First-principles data

[r2SCAN meta-GGA] Mg3RhAu2Ga3 [P-62m] (remark: metallic, and in good metals electrons carry most of the heat): B/G ratio = 2.68, longitudinal elastic wave velocity (vl) = 4.03 km s⁻¹, transverse speed of sound = 2.01 km s⁻¹, average sound velocity = 2.26 km s⁻¹, T_Debye = 262 K, minimum lattice thermal conductivity = 0.68 W m⁻¹ K⁻¹